r2SCAN+rVV10 predicts that intermetallic Ba2ZnBi3 [No. 25] has an average interband dielectric loss factor ε″ over the 800–2500 nm band of 15.
r2SCAN predicts that NbCuGe [I4/mmm] has an average interband dielectric loss factor ε″ over the 800–2500 nm band of 38.
r2SCAN gives intermetallic Ca2Zn3Al4Sn [No. 115] an average interband dielectric loss factor ε″ over the 800–2500 nm band of 24.
r2SCAN predicts that intermetallic Y3Ga2Sn2 [No. 71] has an average interband dielectric loss factor ε″ over the 800–2500 nm band of 16.
r2SCAN predicts that intermetallic Ca2Zn3Al5 [No. 72] has an average interband dielectric loss factor ε″ over the 800–2500 nm band of 21.
r2SCAN gives Ti4CuZnC2 [P-6m2] an average interband dielectric loss factor ε″ over the 800–2500 nm band of 41.
r2SCAN predicts that intermetallic NiCu3 [No. 62] has an average interband dielectric loss factor ε″ over the 800–2500 nm band of 36.
r2SCAN gives intermetallic La2RuIn3 [No. 194] an average interband dielectric loss factor ε″ over the 800–2500 nm band of 35.
r2SCAN predicts that titanium iridium phosphide (TiIrP) [No. 62] has an average interband dielectric loss factor ε″ over the 800–2500 nm band of 30.
r2SCAN predicts that hafnium manganese boride (Hf2MnB2) [No. 127] has an average interband dielectric loss factor ε″ over the 800–2500 nm band of 27.
r2SCAN gives intermetallic MnAl2 [No. 62] an average interband dielectric loss factor ε″ over the 800–2500 nm band of 40.
r2SCAN predicts that palladium(III) oxide [No. 65] has an average interband dielectric loss factor ε″ over the 800–2500 nm band of 14.